First-principles data

Q: What does HSE06 hybrid DFT give for Tc on Zn's site in wurtzite ZnO (P63mc) (charge +1, spin 2, about Cs symmetry, nucleus: Zn with 4 O at 1.93 to 2.03 Å, 2.99 Å from the atom with the most spin, mean of 2 alike)?
A: The eQV_zz/h (⁶⁷Zn) is 21.9 MHz, the electric field gradient asymmetry parameter is 0.19, the spin-up minus spin-down electron count in the atom's Voronoi cell is 0.006 electrons, the site-projected net spin of s character (PAW sphere) is 0.003 electrons, the local p-channel spin population (PAW-sphere projection) is -0.001 electrons and the d-projected spin magnetization within the atom's PAW sphere is 0.003 electrons.